Computed values

bare hexagonal La2O3(0001), band of the antisymmetric La-O stretch of O bonded to three La and Si (2 modes per cell) at the reacting site after the step SiMe3(NMe2) → SiMe3* + NMe2*, 1.2 nm² cell | r2SCAN+rVV10 (remark: the product may have lower forms; less sure, as it couples to atoms that were held) | share of the named motion in the band: 61 %
low-cristobalite SiO₂(101) (single-silanol coverage: 4.9 nm⁻²), band of the bend of CH bonded to two C and Hf (mixed with the C-C stretch of CH bonded to two C and Hf; the highest in wavenumber of 5 such; 2 modes per cell) at the reacting site after the step O-Hf(C5H5)(NMe2)(OH)* + H2O → O-Hf(C5H5)(OH)2* + HNMe2 (earlier: HfCp(NMe2)3 binds at O-H and loses NMe2 as HNMe2, then H2O replaces the grafted group's NMe2 with OH, releasing HNMe2), 1.6 nm² cell | r2SCAN+rVV10 (remark: the product may have lower forms) | share of the named motion in the band: 57 %
H-terminated Si(100)-(2×1) (one H per dimer atom), band of the wag of H bonded to Ru and Si (one mode per cell) at the reacting site after the step Si-H* + Ru(EtCp)(dmpd) → Si-Ru(EtCp)* + Hdmpd (dmpd = 2,4-dimethylpentadienyl), 1.2 nm² cell | r2SCAN+rVV10 (remark: the product may have lower forms) | share of the named motion in the band: 69 %
pristine Ru(0001), band of the skeletal bend at CH bonded to two C and Ru (mixed with the skeletal bend at Ru bonded to five C and three Ru; bend of CH bonded to two C and Ru; the highest in wavenumber of 3 such; 2 modes per cell) at the reacting site after the step RuCp2 → Ru(C5H5)* + C5H5*, 1.0 nm² cell | r2SCAN+rVV10 (remark: the product may have lower forms) | share of the named motion in the band: 53 %
hydroxylated α-Al2O3(0001), with 15.3 bridging OH per nm², band of the rock of CH2 bonded to C and Si (mixed with the rock of CH3 bonded to C; rock of CH2 bonded to two C; the higher in wavenumber of 2 such; one mode per cell) at the reacting site after the step O-H* + Si(nPr)Cl3 → O-Si(nPr)Cl2* + HCl, 1.4 nm² cell | r2SCAN+rVV10 (remark: the product may have lower forms) | share of the named motion in the band: 27 %
(101̄0)-oriented β-Si₃N₄ with 4.5 NH₂ and 4.5 NH surface species per nm², band of the bend of NH bonded to Hf and Si (one mode per cell) at the reacting site after the step N-H* + HfCl4 → N-HfCl3* + HCl, 1.3 nm² cell | r2SCAN+rVV10 (remark: the product may have lower forms) | share of the named motion in the band: 74 %
a-HfO₂ (6.7 OH/nm²), band of the Hf-O stretch of OH bonded to two Hf (one mode per cell) at the reacting site after the step O-H* + HfCl4 → O-HfCl3* + HCl, 1.2 nm² cell | r2SCAN+rVV10 (remark: one small patch, and a learned potential made the glass; the product may have lower forms; less sure, as it couples to atoms that were held) | share of the named motion in the band: 76 %
pristine Ir(111), band of the twist of CH2 bonded to C and Ir (mixed with the bend of CH bonded to two C, Ir and Pt; one mode per cell) at the reacting site after the step Pt(MeCp)Me3 → C9H15Pt* + H* (Pt(MeCp)Me3 dissociates at a C-H bond of the ring's methyl), 1.0 nm² cell | r2SCAN+rVV10 (remark: the product may have lower forms) | share of the named motion in the band: 29 %
pristine W(110), band of the bend of NH bonded to C and two W (mixed with the bend of CH bonded to two C and W; the lower in wavenumber of 2 such; 2 modes per cell) at the reacting site after the step aniline → NHPh* + H* (aniline dissociates at a bond to H), 1.1 nm² cell | r2SCAN+rVV10 (remark: the product may have lower forms) | share of the named motion in the band: 45 %
pristine Mo(110), band of the antisymmetric deformation of CH3 bonded to Mo and Si (mixed with the umbrella of CH3 bonded to Mo and Si; the lower in wavenumber of 2 such; one mode per cell) at the reacting site after the step SiHMe3 → SiMe3* + H*, 1.1 nm² cell | r2SCAN+rVV10 (remark: the product may have lower forms) | share of the named motion in the band: 76 %
hydroxylated monoclinic ZrO₂(1̄11) (bridging OH density 4.5 nm⁻²), band of the rock of CH3 bonded to Si (mixed with the antisymmetric Si-C stretch of CH3 bonded to Si; the lower in wavenumber of 2 such; 2 modes per cell) at the reacting site after the step O-H* + SiMe3(NMe2) → O-SiMe3* + HNMe2, 1.3 nm² cell | r2SCAN+rVV10 (remark: the product may have lower forms) | share of the named motion in the band: 61 %
(101̄0) surface of AlN with one NH₂ group bonded to each outermost aluminum and one hydrogen atom to each outermost nitrogen, band of the bend of NH bonded to Al and Hf (mixed with the Hf-N stretch of NH bonded to Al and Hf; the higher in wavenumber of 2 such; one mode per cell) at the reacting site after the step N-H* + HfCl4 → N-HfCl3* + HCl, 0.9 nm² cell | r2SCAN+rVV10 (remark: noisy force constants; the product may have lower forms) | share of the named motion in the band: 75 %
a-InGaZnO₄ (6.9 OH/nm²), band of the bend of OH bonded to two Zn (mixed with the Ga-O stretch of OH bonded to Ga; the 3rd highest in wavenumber of 3 such; one mode per cell), 1.2 nm² cell | r2SCAN+rVV10 (remark: one small patch, and a learned potential made the glass) | share of the named motion in the band: 47 %